First-principles data

According to r2SCAN, harmonic, Ba4PtZn3 (Pmm2) has an RMS displacement of Zn along one axis at 298 K (r2SCAN) of 0.163 Å.